formula, space group, method, result
C8H12IN3, No. 2, r2SCAN + SOC, valence spin splitting 0.00 meV; valence spin splitting coefficient α 0.00 eV Å; conduction spin splitting 0.00 meV; conduction spin splitting coefficient α 0.00 eV Å
C4H12Cl2PdS2, P21/c, r2SCAN + SOC, valence spin splitting 0.00 meV; valence spin splitting coefficient α 0.00 eV Å; conduction spin splitting 0.00 meV; conduction spin splitting coefficient α 0.00 eV Å
Li3Tl2RhO6, C2/m, r2SCAN + SOC, valence spin splitting 0.00 meV; valence spin splitting coefficient α 0.00 eV Å; conduction spin splitting 0.00 meV; conduction spin splitting coefficient α 0.00 eV Å
K3Lu(BO3)2, No. 58, r2SCAN + SOC, valence spin splitting 0.00 meV; valence spin splitting coefficient α 0.00 eV Å; conduction spin splitting 0.00 meV; conduction spin splitting coefficient α 0.00 eV Å
YIn3Se4, No. 166, r2SCAN + SOC, valence spin splitting 0.00 meV; valence spin splitting coefficient α 0.00 eV Å; conduction spin splitting 0.00 meV; conduction spin splitting coefficient α 0.00 eV Å
IrPS, No. 14, r2SCAN + SOC, valence spin splitting 0.00 meV; valence spin splitting coefficient α 0.00 eV Å; conduction spin splitting 0.00 meV; conduction spin splitting coefficient α 0.00 eV Å
C14H12N4O3, No. 2, r2SCAN + SOC, valence spin splitting 0.00 meV; valence spin splitting coefficient α 0.00 eV Å; conduction spin splitting 0.00 meV; conduction spin splitting coefficient α 0.00 eV Å
K3Mg2CdH9, P-3m1, r2SCAN + SOC, valence spin splitting 0.00 meV; valence spin splitting coefficient α 0.00 eV Å; conduction spin splitting 0.00 meV; conduction spin splitting coefficient α 0.00 eV Å
RbTl2Al3F12, No. 166, r2SCAN + SOC, valence spin splitting 0.00 meV; valence spin splitting coefficient α 0.00 eV Å; conduction spin splitting 0.00 meV; conduction spin splitting coefficient α 0.00 eV Å
C3H5N5O3Zn, No. 9, r2SCAN + SOC, valence spin splitting 2 meV; conduction spin splitting 0.00 meV
KTa(PO4)2, No. 147, r2SCAN + SOC, valence spin splitting 0.00 meV; valence spin splitting coefficient α 0.00 eV Å; conduction spin splitting 0.00 meV; conduction spin splitting coefficient α 0.00 eV Å
rubidium telluride (Rb2Te), No. 194, r2SCAN + SOC, valence spin splitting 0.00 meV; valence spin splitting coefficient α 0.00 eV Å; conduction spin splitting 0.00 meV; conduction spin splitting coefficient α 0.00 eV Å
LaPaN2Te, No. 107, r2SCAN + SOC, valence spin splitting 0.00 meV; valence spin splitting coefficient α 0.13 eV Å; conduction spin splitting 160 meV; conduction spin splitting coefficient α 0.53 eV Å
Ba3SrSn4O12, No. 47, r2SCAN + SOC, valence spin splitting 0.00 meV; valence spin splitting coefficient α 0.00 eV Å; conduction spin splitting 0.00 meV; conduction spin splitting coefficient α 0.00 eV Å
La3LuZr4O14, No. 166, r2SCAN + SOC, valence spin splitting 0.00 meV; valence spin splitting coefficient α 0.00 eV Å; conduction spin splitting 0.00 meV; conduction spin splitting coefficient α 0.00 eV Å
Ba2Ti11O24, No. 1, r2SCAN + SOC, valence spin splitting 1 meV; conduction spin splitting 0.00 meV
SnClF, Pnma, r2SCAN + SOC, valence spin splitting 0.00 meV; valence spin splitting coefficient α 0.00 eV Å; conduction spin splitting 0.00 meV; conduction spin splitting coefficient α 0.00 eV Å
Cs2Ag2PbBr6, No. 12, r2SCAN + SOC, valence spin splitting 0.00 meV; valence spin splitting coefficient α 0.00 eV Å; conduction spin splitting 0.00 meV; conduction spin splitting coefficient α 0.00 eV Å
Li3ReH8, No. 8, r2SCAN + SOC, valence spin splitting 23 meV; valence spin splitting coefficient α 0.08 eV Å; conduction spin splitting 150 meV
Ra2AcSbO6, No. 148, r2SCAN + SOC, valence spin splitting 0.00 meV; valence spin splitting coefficient α 0.00 eV Å; conduction spin splitting 0.00 meV; conduction spin splitting coefficient α 0.00 eV Å
ScAsS, No. 62, r2SCAN + SOC, valence spin splitting 0.00 meV; valence spin splitting coefficient α 0.00 eV Å; conduction spin splitting 0.00 meV; conduction spin splitting coefficient α 0.00 eV Å
La2MoO6, C2/c, r2SCAN + SOC, valence spin splitting 0.00 meV; valence spin splitting coefficient α 0.00 eV Å; conduction spin splitting 0.00 meV; conduction spin splitting coefficient α 0.00 eV Å
KNi(N2HS2)(CN)2, P21/c, r2SCAN + SOC, valence spin splitting 0.00 meV; valence spin splitting coefficient α 0.00 eV Å; conduction spin splitting 0.00 meV; conduction spin splitting coefficient α 0.00 eV Å
Cs4BeSb2, R-3m, r2SCAN + SOC, valence spin splitting 0.00 meV; valence spin splitting coefficient α 0.00 eV Å; conduction spin splitting 0.00 meV; conduction spin splitting coefficient α 0.00 eV Å
Cs2ZnPo2, Ibam, r2SCAN + SOC, valence spin splitting 0.00 meV; valence spin splitting coefficient α 0.00 eV Å; conduction spin splitting 0.00 meV; conduction spin splitting coefficient α 0.00 eV Å
Rb2MoO2S2, No. 15, r2SCAN + SOC, valence spin splitting 0.00 meV; valence spin splitting coefficient α 0.00 eV Å; conduction spin splitting 0.00 meV; conduction spin splitting coefficient α 0.00 eV Å
Tl2GeCl4F2, No. 12, r2SCAN + SOC, valence spin splitting 0.00 meV; valence spin splitting coefficient α 0.00 eV Å; conduction spin splitting 0.00 meV; conduction spin splitting coefficient α 0.00 eV Å
Ca2O(OH)2, No. 164, r2SCAN + SOC, valence spin splitting 0.00 meV; valence spin splitting coefficient α 0.00 eV Å; conduction spin splitting 0.00 meV; conduction spin splitting coefficient α 0.00 eV Å
Lu2GeO5, No. 15, r2SCAN + SOC, valence spin splitting 0.00 meV; valence spin splitting coefficient α 0.00 eV Å; conduction spin splitting 0.00 meV; conduction spin splitting coefficient α 0.00 eV Å
SrAl2(PO4)2F2, No. 19, r2SCAN + SOC, valence spin splitting 2 meV; conduction spin splitting 0.00 meV
Rb3La3CeS8, No. 166, r2SCAN + SOC, valence spin splitting 0.00 meV; valence spin splitting coefficient α 0.00 eV Å; conduction spin splitting 0.00 meV; conduction spin splitting coefficient α 0.00 eV Å
RbTlGeSeS2, No. 12, r2SCAN + SOC, valence spin splitting 0.00 meV; valence spin splitting coefficient α 0.00 eV Å; conduction spin splitting 0.00 meV; conduction spin splitting coefficient α 0.00 eV Å